amorphous Al2O3 with 7.2 OH per nm², MoCl5 adsorbed on a full inhibitor layer of benzoic acid (bound by PhCOOH + OH* → C7H5O2* + H2O; 4.5 per nm²), 1.11 nm² cell, gas at 10 Pa by transition-state theory on r2SCAN+rVV10 (remark: not checked against measurements; one patch of a glass that a learned potential made; the slab has a lower form; with estimated vibrations) → log10 θ$_{eq}$ of the intact molecule at 400 °C, neglecting reactions -9.5
amorphous SiO2 with 4.1 OH per nm², tricarbonyl(trimethylenemethane)ruthenium adsorbed on a full inhibitor layer of (dimethylamino)dimethyl(octyl)silane (bound by SiMe2(nOct)(NMe2) + H* → SiC10H23* + C2H7N; 2.8 per nm²), less one molecule per cell,, 1.45 nm² cell, gas at 10 Pa by transition-state theory on rev-vdW-DF2//r2SCAN+rVV10 (remark: not checked against measurements; one patch of a glass that a learned potential made; the reference layer relaxed to a lower form; the slab has a lower form; with estimated vibrations) → log10 θ$_{eq}$ of the intact molecule at 250 °C, neglecting reactions -8.5
clean Cu(111), bis(cyclopentadienyl)dimethylhafnium adsorbed on a full inhibitor layer of acetic acid (bound by AcOH → C2H3O2* + ½ H2; 6.7 per nm²), 1.48 nm² slab cell, gas phase at 10 Pa by transition-state theory on optB88-vdW//r2SCAN+rVV10 (remark: not checked against measurements; with estimated vibrations) → log10 θ$_{eq}$ of the intact molecule at 250 °C, neglecting reactions -9.1
bare TiN(100), tricarbonyl(cycloheptatriene)molybdenum adsorbed on a full inhibitor layer of ethanol (bound by EtOH → C2H5O* + ½ H2; 6.7 per nm²), less one molecule per cell,, 1.78 nm² cell, gas at 10 Pa by transition-state theory on r2SCAN+rVV10 (remark: not checked against measurements; with estimated vibrations) → log10 θ$_{eq}$ of the intact molecule at 250 °C, neglecting reactions -8.4
amorphous MoO3 with 4.1 OH per nm² (a model of molybdenum's native oxide), MoO2Cl2 adsorbed on a full inhibitor layer of ethanol (bound by EtOH + OH* → C2H5O* + H2O; 3.4 per nm²), less one molecule per cell,, 1.46 nm² cell, gas at 10 Pa by transition-state theory on HSE06-D3(BJ)//r2SCAN+rVV10 (remark: not checked against measurements; one patch of a glass that a learned potential made; with estimated vibrations) → log10 θ$_{eq}$ of the intact molecule at 400 °C, neglecting reactions -8.8
amorphous HfO$_{2}$ with a surface F density of 6.7 nm⁻², (cyclopentadienyl)tris(dimethylamido)hafnium adsorbed, 1.19 nm² slab cell, gas phase at 10 Pa by transition-state theory on ωB97M-V//r2SCAN+rVV10 (remark: not checked against measurements; one patch of a glass that a learned potential made; the slab has a lower form) → log10 θ$_{eq}$ of the intact molecule at 250 °C, neglecting reactions 0.0
hydroxylated hexagonal La2O3(0001), with 10.0 OH per nm², bis(ethylcyclopentadienyl)ruthenium adsorbed on a full inhibitor layer of butanethiol (bound by BuSH + OH* → C4H9S* + H2O; 5.8 per nm²), 1.20 nm² cell, gas at 10 Pa by transition-state theory on rev-vdW-DF2//r2SCAN+rVV10 (remark: not checked against measurements; crowded by its periodic images; the slab has a lower form; the surface has many forms, and lower ones may exist; with estimated vibrations) → log10 θ$_{eq}$ of the intact molecule at 250 °C, neglecting reactions -10.4
Si$_{0.5}$Ge$_{0.5}$(100)-(2×1) slab with one Cl adsorbed on each atom of the surface dimers, GeCl4 adsorbed, 1.22 nm² slab cell, gas phase at 10 Pa by transition-state theory on ωB97M-V//r2SCAN+rVV10 (remark: not checked against measurements; one random arrangement of the alloy) → log10 θ$_{eq}$ of the intact molecule at 250 °C, neglecting reactions -9.4
bare Ru(0001), hydridodimethylaluminium adsorbed, 1.01 nm² cell, gas at 10 Pa by transition-state theory on r2SCAN+rVV10 → log10 θ$_{eq}$ of the intact molecule at 250 °C, neglecting reactions 0.0
Mo(110), with half a layer of O in threefold hollows (2×1), MoCl5 adsorbed on a full inhibitor layer of butanethiol (bound by BuSH → C4H9S* + ½ H2; 5.0 per nm²), 1.82 nm² cell, gas at 10 Pa by transition-state theory on optB88-vdW//r2SCAN+rVV10 (remark: not checked against measurements; each molecule is taken to wait as the bound ion; the adsorbed precursor is ionized, so this holds only at about one per cell; with estimated vibrations) → log10 θ$_{eq}$ of the intact molecule at 400 °C, neglecting reactions -2.2
amorphous Si$_{2}$N$_{2}$O slab bearing NH$_{2}$ (1.7 nm⁻²), OH (3.4 nm⁻²) and NH (3.4 nm⁻²), bis(ethylcyclopentadienyl)ruthenium adsorbed on a full inhibitor layer of (dimethylamino)trimethylsilane (bound by SiMe3(NMe2) + H* → SiC3H9* + C2H7N; 2.5 per nm²), 1.18 nm² slab cell, gas phase at 10 Pa by transition-state theory on ωB97M-V//r2SCAN+rVV10 (remark: not checked against measurements; one patch of a glass that a learned potential made; the slab has a lower form; with estimated vibrations) → log10 θ$_{eq}$ of the intact molecule at 250 °C, neglecting reactions -7.6
NiAl(110) (clean surface), tricarbonyl(trimethylenemethane)ruthenium adsorbed, 0.92 nm² slab cell, gas phase at 10 Pa by transition-state theory on rev-vdW-DF2//r2SCAN+rVV10 (remark: not checked against measurements; the adsorbed molecule has a nearly broken bond) → log10 θ$_{eq}$ of the intact molecule at 250 °C, neglecting reactions -3.5
clean W(110), W(CO)6 adsorbed on a full inhibitor layer of (dimethylamino)trimethylsilane (bound by SiMe3(NMe2) → SiC5H14N* + ½ H2; 2.0 per nm²), 1.48 nm² slab cell, gas phase at 10 Pa by transition-state theory on r2SCAN+rVV10 (remark: not checked against measurements; with estimated vibrations) → log10 θ$_{eq}$ of the intact molecule at 250 °C, neglecting reactions -8.9
bare NiSi(010) surface, indexed in Pnma with b as the shortest axis, tricarbonyl(2,3-dimethylbutadiene)ruthenium adsorbed, 1.13 nm² slab cell, gas phase at 10 Pa by transition-state theory on optB88-vdW//r2SCAN+rVV10 (remark: not checked against measurements; a lower, reacted state exists; includes a rearrangement of the surface; the slab has a lower form) → log10 θ$_{eq}$ of the intact molecule at 250 °C, neglecting reactions -0.4
clean Co(0001), dimethylbis(methylcyclopentadienyl)hafnium adsorbed, 1.47 nm² slab cell, gas phase at 10 Pa by transition-state theory on r2SCAN+rVV10 → log10 θ$_{eq}$ of the intact molecule at 250 °C, neglecting reactions -0.7
clean Ta(110), HfCl4 adsorbed on a full inhibitor layer of aniline (bound by aniline → C6H6N* + ½ H2; 2.4 per nm²), 1.23 nm² slab cell, gas phase at 10 Pa by transition-state theory on rev-vdW-DF2//r2SCAN+rVV10 (remark: not checked against measurements; with estimated vibrations) → log10 θ$_{eq}$ of the intact molecule at 250 °C, neglecting reactions -7.0
clean Rh(111), MoCl5 adsorbed on a full inhibitor layer of (dimethylamino)trimethylsilane (bound by SiMe3(NMe2) → SiC5H14N* + ½ H2; 2.0 per nm²), 0.99 nm² slab cell, gas phase at 10 Pa by transition-state theory on optB88-vdW//r2SCAN+rVV10 (remark: not checked against measurements; its electronic state is in doubt; r2SCAN+rVV10's magnetism here may be an artefact; the inhibitors move aside, over an unknown barrier; with estimated vibrations) → log10 θ$_{eq}$ of the intact molecule at 400 °C, neglecting reactions 0.0
disordered RuO2 layer on Ru(0001), with 3.8 OH per nm² (a model of ruthenium's native oxide), carrying the product of O-H* + Mo(NMe2)4 → O-Mo(NMe2)3* + HNMe2, H2 adsorbed, 1.57 nm² slab cell, gas phase at 10 Pa by transition-state theory on optB88-vdW//r2SCAN+rVV10 (remark: not checked against measurements; its electronic state is in doubt; one patch of a glass that a learned potential made; the precursor's own reaction is doubtful) → log10 θ$_{eq}$ of the intact molecule at 250 °C, neglecting reactions -5.9
Cu2O(100) with 5.6 bridging OH per nm² (a model of copper's native oxide), HfCl4 adsorbed on a full inhibitor layer of acetylacetone (enol) (bound by Hacac + OH* → C5H7O2* + H2O; 2.8 per nm²), less one molecule per cell,, 1.43 nm² cell, gas at 10 Pa by transition-state theory on rev-vdW-DF2//r2SCAN+rVV10 (remark: not checked against measurements; with estimated vibrations) → log10 θ$_{eq}$ of the intact molecule at 250 °C, neglecting reactions 0.0
amorphous WO3 with 4.1 OH per nm² (a model of tungsten's native oxide), carrying the product of O-H* + Ru(EtCp)(NC4H4) → O-Ru(EtCp)* + pyrrole, H2 adsorbed, 1.46 nm² slab cell, gas phase at 10 Pa by transition-state theory on HSE06-D3(BJ)//r2SCAN+rVV10 (remark: not checked against measurements; includes a rearrangement of the surface; one patch of a glass that a learned potential made; the reference surface relaxed to a lower form) → log10 θ$_{eq}$ of the intact molecule at 250 °C, neglecting reactions -5.1
bare WC(0001), ending in W, Mo(CO)6 adsorbed, 0.88 nm² cell, gas at 10 Pa by transition-state theory on rev-vdW-DF2//r2SCAN+rVV10 (remark: not checked against measurements) → log10 θ$_{eq}$ of the intact molecule at 250 °C, neglecting reactions 0.0
a-Si$_{3}$N$_{4}$ with 4.3 NH$_{2}$/nm² and 4.3 NH/nm², (cyclopentadienyl)tris(dimethylamido)hafnium adsorbed, 1.16 nm² slab cell, gas phase at 10 Pa by transition-state theory on r2SCAN+rVV10 (remark: not checked against measurements; a lower, reacted state exists; one patch of a glass that a learned potential made; the slab has a lower form) → log10 θ$_{eq}$ of the intact molecule at 250 °C, neglecting reactions -5.7
hydroxylated wurtzite ZnO(0001) (5.6 bridging OH/nm²), bis(ethylcyclopentadienyl)ruthenium adsorbed on a full inhibitor layer of butanethiol (bound by BuSH + OH* → C4H9S* + H2O; 5.5 per nm²), less one molecule per cell,, 1.44 nm² slab cell, gas phase at 10 Pa by transition-state theory on HSE06-D3(BJ)//r2SCAN+rVV10 (remark: not checked against measurements; the polar slab has an unscreened field; with estimated vibrations) → log10 θ$_{eq}$ of the intact molecule at 250 °C, neglecting reactions -9.8